Relaxed structures from a DFT study of the etch step (*Si)(*SiH)Si(OH)2 + H2O(g) + H2O(g) → (*Si)Si(OH)3 + *SiH2 + H2O(g) (H2O breaking the Si-Si chain bond, with a second H2O as the proton's relay; once the site has reacted with 1 H2O) on Si(110), with one H on each top Si atom

They can include metastable forms, forms that only their symmetry keeps from distorting, and reference structures, such as a clean host or a free molecule. Many lattices were held, and may come from another functional. Learned potentials proposed many of the starting structures, and made any amorphous part.

A slab (30 H, 4 O and 60 Si atoms), relaxed in r2SCAN+rVV10 with the first 24 atoms held:
94
Lattice="11.531 0 0 0 10.8715 0 0 0 27.5" pbc="T T F"
H 0 0.874 6
H 3.844 0.874 6
H 7.687 0.874 6
H 1.922 3.203 6
H 5.766 3.203 6
H 9.609 3.203 6
H 0 6.309 6
H 3.844 6.309 6
H 7.687 6.309 6
H 1.922 8.639 6
H 5.766 8.639 6
H 9.609 8.639 6
Si 0 0 7.214
Si 3.844 0 7.214
Si 7.687 0 7.214
Si 1.922 4.077 7.214
Si 5.766 4.077 7.214
Si 9.609 4.077 7.214
Si 0 5.436 7.214
Si 3.844 5.436 7.214
Si 7.687 5.436 7.214
Si 1.922 9.513 7.214
Si 5.766 9.513 7.214
Si 9.609 9.513 7.214
Si 3.853 1.367 9.125
Si 7.679 1.364 9.131
Si 11.515 1.377 9.111
Si 1.923 2.709 9.119
Si 9.596 2.723 9.119
Si 0.007 6.791 9.121
Si 3.855 6.788 9.121
Si 7.684 6.784 9.136
Si 9.611 8.14 9.117
Si 1.929 8.152 9.122
Si 5.77 8.153 9.124
Si 5.763 2.737 9.166
Si 3.859 0.023 11.048
Si 11.508 0.028 11.021
Si 1.934 4.06 11.036
Si 9.607 4.065 11.044
Si 0.01 5.408 11.02
Si 3.841 5.434 11.04
Si 5.776 9.525 11.031
Si 9.611 9.499 11.026
Si 1.904 9.586 10.983
Si 7.705 10.864 11.04
Si 5.768 4.054 11.147
Si 7.679 5.414 11.055
Si 3.725 6.93 12.84
Si 0.002 6.802 12.896
Si 5.728 8.147 12.924
Si 9.59 8.094 12.911
Si 1.841 8.26 12.88
Si 7.735 1.291 12.998
Si 0.024 1.357 12.963
Si 3.882 1.353 12.997
Si 1.955 2.712 12.965
Si 9.63 2.704 12.964
Si 7.639 6.764 12.97
Si 5.836 2.667 13.101
H 5.033 4.952 14.151
Si 3.781 5.561 14.694
Si 1.957 4.124 14.839
Si 9.685 4.146 14.82
Si 0.06 5.477 14.818
Si 9.664 9.41 14.822
Si 5.761 9.475 14.848
Si 7.714 5.423 14.909
Si 1.918 9.521 14.853
Si 7.745 10.713 14.869
Si 3.853 10.838 14.89
Si 11.521 10.842 14.86
Si 6.176 3.648 15.272
H 4.054 6.365 15.918
H 9.745 3.281 16.049
H 0.036 6.339 16.04
H 9.706 8.537 16.036
H 1.906 8.583 16.018
H 5.75 8.579 16.049
H 3.863 0.827 16.11
H 11.458 0.829 16.083
H 1.965 3.32 16.094
O 4.778 3.762 16.129
H 7.844 6.338 16.094
H 7.828 0.538 16.175
H 7.984 2.639 16.214
O 7.027 2.685 16.311
H 4.842 3.739 17.125
H 5.349 6.913 17.426
H 6.754 6.595 17.911
O 5.834 6.603 18.202
O 4.926 4.072 18.741
H 5.235 5.002 18.68
H 4.087 4.104 19.209

A slab (30 H, 4 O and 60 Si atoms), relaxed in r2SCAN+rVV10 with the first 24 atoms held:
94
Lattice="11.531 0 0 0 10.8715 0 0 0 27.5" pbc="T T F"
H 0 0.874 6
H 3.844 0.874 6
H 7.687 0.874 6
H 1.922 3.203 6
H 5.766 3.203 6
H 9.609 3.203 6
H 0 6.309 6
H 3.844 6.309 6
H 7.687 6.309 6
H 1.922 8.639 6
H 5.766 8.639 6
H 9.609 8.639 6
Si 0 0 7.214
Si 3.844 0 7.214
Si 7.687 0 7.214
Si 1.922 4.077 7.214
Si 5.766 4.077 7.214
Si 9.609 4.077 7.214
Si 0 5.436 7.214
Si 3.844 5.436 7.214
Si 7.687 5.436 7.214
Si 1.922 9.513 7.214
Si 5.766 9.513 7.214
Si 9.609 9.513 7.214
Si 3.86 1.368 9.131
Si 7.674 1.366 9.13
Si 11.521 1.393 9.096
Si 1.933 2.709 9.11
Si 9.589 2.718 9.115
Si 0 6.789 9.116
Si 3.862 6.784 9.12
Si 7.676 6.774 9.143
Si 1.929 8.145 9.11
Si 9.603 8.142 9.117
Si 5.772 8.155 9.126
Si 5.766 2.744 9.204
Si 7.698 0.013 11.048
Si 11.518 0.058 11.004
Si 9.589 4.045 11.047
Si 1.938 4.054 11.025
Si 3.854 5.415 11.032
Si 11.525 5.372 10.988
Si 5.778 9.534 11.03
Si 9.626 9.545 10.996
Si 1.901 9.591 10.955
Si 3.857 0.02 11.053
Si 7.678 5.412 11.076
Si 5.769 4.04 11.239
Si 11.527 6.77 12.835
Si 3.767 6.938 12.792
Si 1.83 8.19 12.784
Si 7.707 6.836 12.93
Si 9.641 8.144 12.856
Si 5.761 8.168 12.926
Si 3.84 1.296 13.042
Si 7.718 1.287 13.032
Si 0.005 1.379 12.953
Si 1.95 2.703 12.952
Si 9.601 2.72 12.996
Si 5.79 2.625 13.255
H 4.996 4.881 14.346
Si 3.766 5.63 14.667
Si 1.957 4.165 14.782
Si 0.049 5.491 14.779
Si 1.831 9.385 14.752
Si 9.691 9.417 14.797
Si 0.006 10.834 14.814
Si 9.681 4.156 14.86
Si 5.735 9.455 14.887
Si 3.727 10.699 14.891
Si 7.752 10.68 14.878
Si 7.978 5.763 14.989
H 6.642 5.303 15.411
Si 5.926 2.881 15.694
H 3.934 6.398 15.929
H 1.761 8.46 15.922
H 0.059 6.372 15.985
H 8.401 6.789 15.977
H 9.801 8.563 16.013
H 3.362 0.548 16.144
H 7.979 0.567 16.146
H 0.024 0.786 16.063
O 5.583 1.331 16.119
H 9.894 3.341 16.089
H 2.029 3.365 16.054
H 5.758 8.514 16.052
O 7.405 3.182 16.327
H 7.914 2.381 16.503
H 3.986 3.638 16.562
O 4.934 3.814 16.623
H 5.355 1.199 17.046
H 5.749 6.873 17.565
H 5.636 5.362 17.688
O 5.985 6.141 18.143

A slab (30 H, 4 O and 60 Si atoms), relaxed in r2SCAN+rVV10 with the first 24 atoms held:
94
Lattice="11.531 0 0 0 10.8715 0 0 0 27.5" pbc="T T F"
H 0 0.874 6
H 3.844 0.874 6
H 7.687 0.874 6
H 1.922 3.203 6
H 5.766 3.203 6
H 9.609 3.203 6
H 0 6.309 6
H 3.844 6.309 6
H 7.687 6.309 6
H 1.922 8.639 6
H 5.766 8.639 6
H 9.609 8.639 6
Si 0 0 7.214
Si 3.844 0 7.214
Si 7.687 0 7.214
Si 1.922 4.077 7.214
Si 5.766 4.077 7.214
Si 9.609 4.077 7.214
Si 0 5.436 7.214
Si 3.844 5.436 7.214
Si 7.687 5.436 7.214
Si 1.922 9.513 7.214
Si 5.766 9.513 7.214
Si 9.609 9.513 7.214
Si 3.853 1.365 9.124
Si 7.679 1.365 9.129
Si 11.514 1.377 9.111
Si 1.924 2.708 9.119
Si 9.595 2.723 9.119
Si 0.007 6.792 9.119
Si 3.854 6.788 9.122
Si 7.684 6.785 9.137
Si 9.611 8.141 9.117
Si 1.929 8.153 9.122
Si 5.77 8.153 9.125
Si 5.762 2.736 9.165
Si 3.859 0.019 11.047
Si 11.508 0.028 11.022
Si 1.937 4.061 11.032
Si 9.608 4.068 11.043
Si 0.014 5.407 11.015
Si 3.843 5.437 11.042
Si 5.777 9.522 11.037
Si 9.61 9.497 11.027
Si 1.903 9.582 10.988
Si 7.704 10.865 11.037
Si 5.767 4.056 11.144
Si 7.678 5.415 11.059
Si 0.005 6.789 12.897
Si 3.73 6.923 12.851
Si 5.733 8.144 12.936
Si 9.593 8.079 12.904
Si 1.843 8.251 12.883
Si 7.732 1.306 12.987
Si 0.024 1.36 12.962
Si 3.879 1.358 12.988
Si 1.954 2.717 12.963
Si 9.631 2.71 12.964
Si 7.639 6.752 12.984
Si 5.827 2.679 13.106
H 5.051 5.01 14.229
Si 3.763 5.591 14.738
Si 1.962 4.12 14.844
Si 9.676 4.137 14.832
Si 0.057 5.465 14.824
Si 9.68 9.396 14.808
Si 7.77 10.708 14.834
Si 7.717 5.426 14.939
Si 1.922 9.52 14.853
Si 5.771 9.484 14.858
Si 3.855 10.842 14.877
Si 11.526 10.841 14.856
Si 6.13 3.697 15.274
H 3.991 6.423 15.946
H 0.034 6.341 16.034
H 9.705 8.538 16.032
H 1.914 8.593 16.025
H 7.926 0.534 16.136
H 3.851 0.832 16.1
H 11.453 0.821 16.083
H 1.978 3.305 16.092
H 9.724 3.255 16.051
H 7.816 6.332 16.126
H 5.76 8.613 16.076
H 7.913 2.589 16.164
O 4.772 3.872 16.177
O 6.959 2.657 16.299
H 4.6 3.387 17.037
H 6.453 1.356 17.472
H 5.827 10.851 17.778
O 6.057 0.819 18.189
H 4.755 1.871 18.447
O 4.109 2.616 18.365
H 4.185 3.125 19.178

A slab (30 H, 4 O and 60 Si atoms), relaxed in r2SCAN+rVV10 with the first 24 atoms held:
94
Lattice="11.531 0 0 0 10.8715 0 0 0 27.5" pbc="T T F"
H 0 0.874 6
H 3.844 0.874 6
H 7.687 0.874 6
H 1.922 3.203 6
H 5.766 3.203 6
H 9.609 3.203 6
H 0 6.309 6
H 3.844 6.309 6
H 7.687 6.309 6
H 1.922 8.639 6
H 5.766 8.639 6
H 9.609 8.639 6
Si 0 0 7.214
Si 3.844 0 7.214
Si 7.687 0 7.214
Si 1.922 4.077 7.214
Si 5.766 4.077 7.214
Si 9.609 4.077 7.214
Si 0 5.436 7.214
Si 3.844 5.436 7.214
Si 7.687 5.436 7.214
Si 1.922 9.513 7.214
Si 5.766 9.513 7.214
Si 9.609 9.513 7.214
Si 3.853 1.365 9.124
Si 7.679 1.365 9.129
Si 11.514 1.378 9.111
Si 1.925 2.708 9.119
Si 9.595 2.724 9.119
Si 0.007 6.792 9.119
Si 3.855 6.788 9.122
Si 7.684 6.784 9.137
Si 9.611 8.14 9.116
Si 1.929 8.152 9.121
Si 5.77 8.154 9.126
Si 5.762 2.735 9.165
Si 3.858 0.019 11.046
Si 11.508 0.027 11.022
Si 1.939 4.061 11.034
Si 9.606 4.069 11.043
Si 0.014 5.405 11.014
Si 3.845 5.438 11.045
Si 5.776 9.522 11.038
Si 9.609 9.498 11.025
Si 1.903 9.581 10.987
Si 7.703 10.865 11.037
Si 5.767 4.054 11.144
Si 7.676 5.417 11.06
Si 0.008 6.789 12.894
Si 3.738 6.928 12.852
Si 9.593 8.075 12.898
Si 5.735 8.162 12.948
Si 1.846 8.251 12.883
Si 3.876 1.35 12.991
Si 7.733 1.303 12.988
Si 0.023 1.361 12.961
Si 1.955 2.716 12.965
Si 9.629 2.71 12.963
Si 7.634 6.758 12.983
Si 5.824 2.672 13.102
H 5.03 4.98 14.231
Si 3.756 5.595 14.736
Si 1.958 4.121 14.845
Si 9.673 4.141 14.827
Si 0.054 5.467 14.821
Si 9.681 9.391 14.8
Si 7.773 10.705 14.838
Si 7.71 5.427 14.934
Si 1.923 9.521 14.853
Si 5.768 9.492 14.885
Si 3.852 10.848 14.893
Si 11.525 10.837 14.85
Si 6.126 3.693 15.263
H 9.721 3.26 16.049
H 0.031 6.342 16.032
H 4 6.406 15.954
H 9.708 8.534 16.025
H 1.901 8.589 16.022
H 7.968 0.538 16.133
H 11.441 0.815 16.079
H 3.823 0.857 16.097
H 7.921 2.58 16.124
H 1.969 3.309 16.095
H 7.808 6.327 16.126
H 5.765 8.594 16.079
O 4.774 3.834 16.186
O 6.971 2.654 16.281
H 4.72 3.459 17.108
H 6.393 1.297 17.34
O 5.929 0.732 17.993
H 6.614 0.209 18.419
H 4.946 2.019 18.614
O 4.439 2.862 18.62
H 4.839 3.403 19.306

A slab (30 H, 4 O and 60 Si atoms), relaxed in r2SCAN+rVV10 with the first 24 atoms held:
94
Lattice="11.531 0 0 0 10.8715 0 0 0 27.5" pbc="T T F"
H 0 0.874 6
H 3.844 0.874 6
H 7.687 0.874 6
H 1.922 3.203 6
H 5.766 3.203 6
H 9.609 3.203 6
H 0 6.309 6
H 3.844 6.309 6
H 7.687 6.309 6
H 1.922 8.639 6
H 5.766 8.639 6
H 9.609 8.639 6
Si 0 0 7.214
Si 3.844 0 7.214
Si 7.687 0 7.214
Si 1.922 4.077 7.214
Si 5.766 4.077 7.214
Si 9.609 4.077 7.214
Si 0 5.436 7.214
Si 3.844 5.436 7.214
Si 7.687 5.436 7.214
Si 1.922 9.513 7.214
Si 5.766 9.513 7.214
Si 9.609 9.513 7.214
Si 3.853 1.364 9.124
Si 7.679 1.365 9.129
Si 11.515 1.377 9.111
Si 1.925 2.708 9.119
Si 9.595 2.724 9.119
Si 0.007 6.792 9.12
Si 3.855 6.788 9.122
Si 7.683 6.784 9.137
Si 9.611 8.14 9.116
Si 1.929 8.152 9.122
Si 5.771 8.154 9.126
Si 5.761 2.736 9.165
Si 3.859 0.019 11.047
Si 11.508 0.027 11.022
Si 1.938 4.061 11.034
Si 9.606 4.069 11.043
Si 0.014 5.405 11.015
Si 3.845 5.438 11.044
Si 5.776 9.522 11.038
Si 9.61 9.498 11.025
Si 1.904 9.581 10.987
Si 7.703 10.865 11.037
Si 5.767 4.054 11.145
Si 7.676 5.416 11.06
Si 0.008 6.79 12.894
Si 3.738 6.926 12.852
Si 9.593 8.076 12.898
Si 5.734 8.161 12.947
Si 1.847 8.251 12.883
Si 3.876 1.349 12.992
Si 7.732 1.303 12.988
Si 0.024 1.361 12.96
Si 1.956 2.715 12.965
Si 9.63 2.709 12.962
Si 7.634 6.757 12.982
Si 5.824 2.672 13.103
H 5.032 4.981 14.225
Si 3.758 5.593 14.736
Si 1.959 4.121 14.845
Si 9.675 4.139 14.827
Si 0.055 5.467 14.821
Si 9.681 9.393 14.8
Si 7.771 10.705 14.837
Si 7.713 5.426 14.933
Si 1.923 9.521 14.853
Si 5.768 9.489 14.884
Si 3.854 10.846 14.893
Si 11.526 10.838 14.85
Si 6.127 3.696 15.264
H 9.724 3.259 16.048
H 0.032 6.341 16.033
H 4 6.411 15.95
H 9.708 8.533 16.023
H 1.901 8.589 16.022
H 7.962 0.54 16.132
H 11.443 0.815 16.079
H 3.826 0.855 16.098
H 7.916 2.575 16.125
H 1.971 3.309 16.094
H 7.81 6.327 16.124
H 5.765 8.59 16.077
O 4.776 3.851 16.184
O 6.968 2.657 16.288
H 4.694 3.449 17.093
H 6.399 1.299 17.353
O 5.937 0.73 18.004
H 6.63 0.278 18.493
H 4.897 1.988 18.573
O 4.361 2.814 18.571
H 4.707 3.353 19.289

A slab (30 H, 4 O and 60 Si atoms), relaxed in r2SCAN+rVV10 with the first 24 atoms held:
94
Lattice="11.531 0 0 0 10.8715 0 0 0 27.5" pbc="T T F"
H 0 0.874 6
H 3.844 0.874 6
H 7.687 0.874 6
H 1.922 3.203 6
H 5.766 3.203 6
H 9.609 3.203 6
H 0 6.309 6
H 3.844 6.309 6
H 7.687 6.309 6
H 1.922 8.639 6
H 5.766 8.639 6
H 9.609 8.639 6
Si 0 0 7.214
Si 3.844 0 7.214
Si 7.687 0 7.214
Si 1.922 4.077 7.214
Si 5.766 4.077 7.214
Si 9.609 4.077 7.214
Si 0 5.436 7.214
Si 3.844 5.436 7.214
Si 7.687 5.436 7.214
Si 1.922 9.513 7.214
Si 5.766 9.513 7.214
Si 9.609 9.513 7.214
Si 3.853 1.366 9.125
Si 7.679 1.364 9.131
Si 11.514 1.378 9.11
Si 1.923 2.709 9.119
Si 9.596 2.723 9.118
Si 0.007 6.791 9.12
Si 3.854 6.787 9.122
Si 7.684 6.784 9.136
Si 9.611 8.14 9.117
Si 1.929 8.152 9.122
Si 5.77 8.153 9.123
Si 5.762 2.737 9.167
Si 3.859 0.022 11.049
Si 11.509 0.03 11.021
Si 1.934 4.06 11.036
Si 9.606 4.065 11.044
Si 0.011 5.407 11.019
Si 3.841 5.434 11.042
Si 5.776 9.524 11.031
Si 9.611 9.5 11.025
Si 1.904 9.586 10.984
Si 7.705 10.864 11.041
Si 5.768 4.053 11.149
Si 7.678 5.413 11.055
Si 3.725 6.928 12.843
Si 0.003 6.801 12.894
Si 5.728 8.145 12.923
Si 9.59 8.092 12.906
Si 1.841 8.259 12.879
Si 7.733 1.292 12.999
Si 0.024 1.359 12.963
Si 3.88 1.352 12.997
Si 1.955 2.713 12.967
Si 9.629 2.704 12.965
Si 7.64 6.762 12.97
Si 5.834 2.667 13.106
H 5.039 4.963 14.168
Si 3.782 5.567 14.703
Si 1.961 4.125 14.843
Si 9.686 4.147 14.82
Si 0.062 5.478 14.816
Si 9.664 9.406 14.817
Si 5.76 9.473 14.846
Si 7.716 5.423 14.911
Si 1.917 9.521 14.853
Si 7.746 10.709 14.867
Si 3.853 10.836 14.89
Si 11.519 10.84 14.857
Si 6.18 3.647 15.278
H 4.049 6.37 15.929
H 9.749 3.282 16.05
H 0.031 6.343 16.036
H 9.708 8.533 16.031
H 1.903 8.583 16.018
H 5.748 8.575 16.046
H 3.862 0.824 16.111
H 11.451 0.825 16.081
H 1.966 3.318 16.096
O 4.79 3.769 16.147
H 7.838 6.337 16.096
H 7.832 0.527 16.177
H 7.989 2.625 16.202
O 7.033 2.676 16.308
H 4.869 3.751 17.141
H 5.434 6.942 17.416
H 6.786 6.686 18.064
O 5.84 6.653 18.244
H 5.261 5.041 18.693
O 4.974 4.104 18.756
H 4.142 4.114 19.237

A slab (28 H, 3 O and 60 Si atoms), relaxed in r2SCAN+rVV10 with the first 24 atoms held:
91
Lattice="11.531 0 0 0 10.8715 0 0 0 27.5" pbc="T T F"
H 0 0.874 6
H 3.844 0.874 6
H 7.687 0.874 6
H 1.922 3.203 6
H 5.766 3.203 6
H 9.609 3.203 6
H 0 6.309 6
H 3.844 6.309 6
H 7.687 6.309 6
H 1.922 8.639 6
H 5.766 8.639 6
H 9.609 8.639 6
Si 0 0 7.214
Si 3.844 0 7.214
Si 7.687 0 7.214
Si 1.922 4.077 7.214
Si 5.766 4.077 7.214
Si 9.609 4.077 7.214
Si 0 5.436 7.214
Si 3.844 5.436 7.214
Si 7.687 5.436 7.214
Si 1.922 9.513 7.214
Si 5.766 9.513 7.214
Si 9.609 9.513 7.214
Si 0.011 1.392 9.098
Si 3.857 1.367 9.13
Si 7.67 1.372 9.119
Si 1.943 2.721 9.119
Si 9.599 2.711 9.111
Si 0.002 6.79 9.112
Si 3.856 6.771 9.147
Si 7.669 6.782 9.124
Si 1.93 8.141 9.117
Si 9.603 8.143 9.11
Si 5.758 8.153 9.125
Si 5.764 2.747 9.206
Si 3.835 0.014 11.048
Si 7.673 0.012 11.024
Si 0.014 0.057 11.006
Si 9.593 4.061 11.023
Si 0.006 5.377 10.984
Si 7.676 5.422 11.043
Si 1.908 9.544 10.996
Si 5.751 9.529 11.03
Si 9.631 9.587 10.957
Si 1.942 4.048 11.052
Si 3.856 5.41 11.086
Si 5.767 4.036 11.25
Si 0.002 6.772 12.832
Si 7.767 6.917 12.83
Si 9.694 8.184 12.788
Si 11.526 1.391 12.948
Si 3.829 6.835 12.942
Si 1.891 8.142 12.856
Si 5.778 8.163 12.928
Si 3.815 1.292 13.031
Si 7.702 1.307 12.988
Si 1.933 2.73 13.007
Si 9.586 2.721 12.954
Si 5.752 2.609 13.272
H 6.463 4.909 14.305
Si 7.712 5.591 14.706
Si 9.54 4.152 14.809
Si 11.449 5.483 14.762
Si 1.838 9.424 14.791
Si 9.724 9.385 14.758
Si 7.812 10.67 14.785
Si 0.002 10.854 14.813
Si 1.831 4.166 14.873
Si 5.788 9.461 14.882
Si 3.778 10.687 14.873
Si 3.513 5.794 15.015
H 4.82 5.391 15.567
Si 5.613 2.829 15.716
H 7.536 6.403 15.937
H 3.002 6.844 15.937
H 9.743 8.483 15.947
H 8.122 0.589 16.031
H 11.452 6.379 15.96
H 1.711 8.586 16.016
H 11.514 0.796 16.068
H 9.547 3.338 16.061
H 1.606 3.364 16.109
H 5.809 8.545 16.063
H 3.565 0.552 16.151
O 4.08 3.121 16.222
O 6.653 3.884 16.43
H 6.795 1.086 16.496
O 5.873 1.388 16.459
H 3.632 2.314 16.508
H 6.726 3.763 17.384

A slab (28 H, 3 O and 60 Si atoms), relaxed in r2SCAN+rVV10 with the first 24 atoms held:
91
Lattice="11.531 0 0 0 10.8715 0 0 0 27.5" pbc="T T F"
H 0 0.874 6
H 3.844 0.874 6
H 7.687 0.874 6
H 1.922 3.203 6
H 5.766 3.203 6
H 9.609 3.203 6
H 0 6.309 6
H 3.844 6.309 6
H 7.687 6.309 6
H 1.922 8.639 6
H 5.766 8.639 6
H 9.609 8.639 6
Si 0 0 7.214
Si 3.844 0 7.214
Si 7.687 0 7.214
Si 1.922 4.077 7.214
Si 5.766 4.077 7.214
Si 9.609 4.077 7.214
Si 0 5.436 7.214
Si 3.844 5.436 7.214
Si 7.687 5.436 7.214
Si 1.922 9.513 7.214
Si 5.766 9.513 7.214
Si 9.609 9.513 7.214
Si 0.011 1.392 9.097
Si 3.858 1.366 9.132
Si 7.669 1.371 9.123
Si 1.943 2.72 9.119
Si 9.598 2.709 9.11
Si 0.002 6.791 9.112
Si 3.855 6.772 9.146
Si 7.669 6.783 9.122
Si 1.93 8.142 9.116
Si 9.603 8.144 9.11
Si 5.758 8.154 9.126
Si 5.764 2.746 9.204
Si 7.671 0.019 11.037
Si 0.015 0.055 11.004
Si 9.594 4.057 11.023
Si 0.007 5.374 10.982
Si 7.676 5.415 11.036
Si 1.91 9.545 10.995
Si 5.752 9.531 11.032
Si 9.628 9.591 10.954
Si 3.836 0.017 11.055
Si 1.941 4.045 11.056
Si 3.855 5.409 11.081
Si 5.764 4.034 11.245
Si 11.529 6.772 12.826
Si 7.764 6.927 12.809
Si 9.696 8.189 12.782
Si 11.528 1.381 12.95
Si 3.828 6.839 12.933
Si 1.887 8.142 12.854
Si 5.777 8.168 12.933
Si 3.821 1.294 13.041
Si 7.693 1.311 13.007
Si 1.932 2.723 13.011
Si 9.588 2.71 12.951
Si 5.749 2.63 13.274
H 6.5 4.897 14.353
Si 7.763 5.595 14.671
Si 9.562 4.133 14.809
Si 11.451 5.489 14.759
Si 1.841 9.418 14.793
Si 9.711 9.386 14.751
Si 7.81 10.69 14.823
Si 0 10.842 14.814
Si 1.819 4.159 14.877
Si 5.8 9.46 14.891
Si 3.786 10.674 14.877
Si 3.502 5.783 14.994
H 4.819 5.334 15.494
Si 5.576 2.868 15.725
H 7.57 6.365 15.935
H 9.74 8.473 15.933
H 11.448 6.381 15.958
H 3.068 6.822 15.966
H 1.719 8.568 16.01
H 8.162 0.579 16.068
H 11.511 0.787 16.067
O 4.001 3.063 16.133
H 9.536 3.334 16.069
H 1.567 3.383 16.123
H 5.811 8.53 16.062
H 3.589 0.515 16.171
O 5.909 1.393 16.353
H 3.623 2.27 16.533
O 6.548 3.833 16.625
H 6.811 1.273 16.675
H 6.315 4.761 16.721

A slab (28 H, 3 O and 60 Si atoms), relaxed in r2SCAN+rVV10 with the first 24 atoms held:
91
Lattice="11.531 0 0 0 10.8715 0 0 0 27.5" pbc="T T F"
H 0 0.874 6
H 3.844 0.874 6
H 7.687 0.874 6
H 1.922 3.203 6
H 5.766 3.203 6
H 9.609 3.203 6
H 0 6.309 6
H 3.844 6.309 6
H 7.687 6.309 6
H 1.922 8.639 6
H 5.766 8.639 6
H 9.609 8.639 6
Si 0 0 7.214
Si 3.844 0 7.214
Si 7.687 0 7.214
Si 1.922 4.077 7.214
Si 5.766 4.077 7.214
Si 9.609 4.077 7.214
Si 0 5.436 7.214
Si 3.844 5.436 7.214
Si 7.687 5.436 7.214
Si 1.922 9.513 7.214
Si 5.766 9.513 7.214
Si 9.609 9.513 7.214
Si 3.862 1.37 9.121
Si 7.675 1.364 9.132
Si 11.527 1.392 9.097
Si 1.936 2.711 9.112
Si 9.591 2.718 9.118
Si 3.859 6.781 9.133
Si 7.674 6.778 9.137
Si 11.529 6.79 9.112
Si 1.926 8.142 9.111
Si 9.602 8.146 9.117
Si 5.769 8.154 9.125
Si 5.77 2.744 9.203
Si 3.854 0.009 11.027
Si 11.528 0.061 11.008
Si 1.934 4.052 11.032
Si 9.584 4.055 11.044
Si 11.526 5.375 10.981
Si 5.775 9.529 11.03
Si 1.904 9.576 10.964
Si 9.626 9.559 10.989
Si 7.69 0.018 11.058
Si 3.853 5.403 11.05
Si 7.673 5.418 11.067
Si 5.767 4.035 11.241
Si 0.02 6.77 12.827
Si 3.81 6.887 12.846
Si 9.671 8.15 12.836
Si 1.866 8.176 12.805
Si 11.525 1.408 12.942
Si 7.732 6.863 12.903
Si 5.77 8.169 12.934
Si 3.831 1.295 12.993
Si 7.7 1.298 13.044
Si 1.958 2.718 12.97
Si 9.587 2.73 12.99
Si 5.756 2.625 13.259
Si 1.774 9.434 14.748
Si 1.978 4.133 14.845
Si 0.064 5.472 14.752
Si 9.668 9.406 14.778
Si 3.706 10.692 14.819
Si 11.483 10.87 14.796
Si 9.693 4.153 14.855
H 6.583 4.973 14.944
Si 7.9 5.652 14.882
Si 3.478 5.926 14.923
Si 5.718 9.459 14.89
Si 7.734 10.672 14.878
H 4.827 5.842 15.547
Si 5.933 2.83 15.706
H 2.796 6.91 15.8
H 0.07 6.364 15.953
H 9.77 8.521 15.977
H 1.662 8.611 15.984
H 3.384 0.612 16.053
H 11.506 0.805 16.055
O 7.506 3.068 16.115
H 1.953 3.337 16.105
H 9.936 3.371 16.097
H 7.965 6.562 16.061
H 5.697 8.525 16.057
H 7.978 0.507 16.166
O 5.686 1.326 16.317
H 4.828 4.638 16.462
H 4.789 1.181 16.645
H 7.863 2.334 16.63
O 4.901 3.688 16.625

A slab (28 H, 3 O and 60 Si atoms), relaxed in r2SCAN+rVV10 with the first 24 atoms held:
91
Lattice="11.531 0 0 0 10.8715 0 0 0 27.5" pbc="T T F"
H 0 0.874 6
H 3.844 0.874 6
H 7.687 0.874 6
H 1.922 3.203 6
H 5.766 3.203 6
H 9.609 3.203 6
H 0 6.31 6
H 3.844 6.31 6
H 7.687 6.31 6
H 1.922 8.639 6
H 5.766 8.639 6
H 9.609 8.639 6
Si 0 0 7.214
Si 3.844 0 7.214
Si 7.687 0 7.214
Si 1.922 4.077 7.214
Si 5.766 4.077 7.214
Si 9.609 4.077 7.214
Si 0 5.436 7.214
Si 3.844 5.436 7.214
Si 7.687 5.436 7.214
Si 1.922 9.513 7.214
Si 5.766 9.513 7.214
Si 9.609 9.513 7.214
Si 3.862 1.372 9.123
Si 7.673 1.366 9.132
Si 11.519 1.393 9.097
Si 1.932 2.71 9.111
Si 9.587 2.72 9.119
Si 3.862 6.783 9.123
Si 7.676 6.772 9.146
Si 11.529 6.791 9.113
Si 1.929 8.144 9.11
Si 9.601 8.141 9.116
Si 5.773 8.155 9.127
Si 5.767 2.747 9.205
Si 3.861 0.019 11.036
Si 11.516 0.056 11.004
Si 1.936 4.057 11.024
Si 3.854 5.417 11.038
Si 11.524 5.375 10.982
Si 5.78 9.532 11.033
Si 9.621 9.545 10.995
Si 1.903 9.593 10.954
Si 7.696 0.017 11.055
Si 9.59 4.045 11.056
Si 7.675 5.408 11.081
Si 5.766 4.035 11.246
Si 0.001 6.773 12.827
Si 3.765 6.93 12.81
Si 1.833 8.193 12.783
Si 0.002 1.382 12.949
Si 7.703 6.837 12.933
Si 9.643 8.142 12.854
Si 5.754 8.168 12.934
Si 3.837 1.312 13.006
Si 7.71 1.294 13.041
Si 1.941 2.711 12.951
Si 9.598 2.724 13.012
Si 5.782 2.63 13.274
H 5.03 4.898 14.35
Si 3.767 5.595 14.671
Si 1.968 4.134 14.809
Si 0.08 5.489 14.759
Si 1.818 9.388 14.753
Si 9.689 9.419 14.791
Si 3.722 10.689 14.82
Si 11.53 10.844 14.813
Si 9.711 4.159 14.878
Si 5.733 9.46 14.891
Si 7.746 10.676 14.877
Si 8.031 5.786 14.996
H 6.714 5.346 15.506
Si 5.952 2.865 15.725
H 3.962 6.365 15.935
H 1.789 8.475 15.935
H 0.083 6.382 15.958
H 8.474 6.829 15.96
H 9.814 8.573 16.011
H 3.374 0.583 16.065
H 0.015 0.789 16.065
O 7.525 3.07 16.136
H 1.993 3.336 16.07
H 9.963 3.382 16.122
H 5.721 8.532 16.063
H 7.946 0.516 16.171
O 5.629 1.388 16.354
H 7.904 2.284 16.549
H 4.72 1.247 16.648
O 4.972 3.827 16.619
H 5.206 4.754 16.722
